Computed values

[LAK on r2SCAN geometries] amorphous In-Ga-Zn oxide (In:Ga:Zn = 1:4:1), Ga atom (bonded to 4 O; 3.00 Å from the defect) at an O vacancy (charge +2; the missing O was bonded to 1 In and 2 Ga; nearest metals Ga at 2.1 Å, In at 2.1 Å, Ga at 2.6 Å, Ga at 3.0 Å and In at 3.5 Å) (remark: such values missed their lab check; a learned potential made the glass): C_Q(⁷¹Ga) = 22.9 MHz
[HSE06 on r2SCAN geometries] non-crystalline In-Ga oxide of metal composition In:Ga = 1:2, Ga atom (bonded to 4 O; 3.36 Å from the defect) at an O vacancy (charge 0; the missing O was bonded to 1 In and 2 Ga; nearest metals Ga at 1.7 Å, In at 1.8 Å, Ga at 2.4 Å, Ga at 3.4 Å and Ga at 3.4 Å) (remark: such values missed their lab check; a learned potential made the glass; it may ionize in a larger cell): C_Q(⁷¹Ga) = 33.3 MHz
[HSE06 on r2SCAN geometries] amorphous oxide with a metal composition of In:Ga:Zn = 1:3:2, Ga atom (bonded to 4 O; 3.90 Å from the defect) at interstitial H (charge +1; as a hydroxyl; nearest metals Ga at 2.5 Å, Ga at 2.5 Å, Ga at 3.3 Å, Zn at 3.4 Å and Ga at 3.5 Å) (remark: such values missed their lab check; a learned potential made the glass; the sign means little, as η is near 1): C_Q(⁷¹Ga) = 21.0 MHz
[HSE06 on r2SCAN geometries] amorphous Ga-Zn oxide (Ga:Zn = 2:1), Ga atom (neighbours O at 1.84, 1.89 and 1.89 Å; H at 1.56 Å; nearest metal Zn at 3.15 Å; 1.56 Å from the defect) at an O vacancy holding two H (charge 0; as two H on metals; the missing O was bonded to 2 Ga and 1 Zn; nearest metals Ga at 2.0 Å, Zn at 2.0 Å, Ga at 2.3 Å, Ga at 3.2 Å and Ga at 3.2 Å) (remark: such values missed their lab check; a learned potential made the glass): C_Q(⁷¹Ga) = -19.8 MHz, ηQ = 0.56
[HSE06 on r2SCAN geometries] amorphous oxide with a metal composition of In:Ga:Zn = 1:2:1, Ga atom (bonded to 4 O at 1.81 to 1.89 Å), defect-free, melt-quenched sample 7 (remark: such values missed their lab check; a learned potential made the glass): C_Q(⁷¹Ga) = 20.2 MHz
[HSE06 on r2SCAN geometries] glassy Ga2O3, Ga atom (bonded to 5 O at 1.85 to 2.10 Å) (the higher in coupling of 2 such), defect-free, melt-quenched sample 7 (remark: such values missed their lab check; a learned potential made the glass): C_Q(⁷¹Ga) = -6.5 MHz
[HSE06 on r2SCAN geometries] amorphous In-Ga oxide (In:Ga = 2:1), Ga atom (bonded to 5 O; 3.82 Å from the defect) at an O vacancy (charge 0; the missing O was bonded to 2 In and 1 Ga; nearest metals Ga at 1.6 Å, In at 2.0 Å, In at 2.6 Å, In at 3.1 Å and In at 3.4 Å) (remark: such values missed their lab check; a learned potential made the glass): C_Q(⁷¹Ga) = -10.2 MHz
[r²SCAN] amorphous oxide with a metal composition of In:Ga:Zn = 2:3:1, Ga atom (bonded to 4 O at 1.81 to 1.88 Å), defect-free, melt-quenched sample 6 (remark: such values missed their lab check; a learned potential made the glass): C_Q(⁷¹Ga) = 10.5 MHz, ηQ = 0.83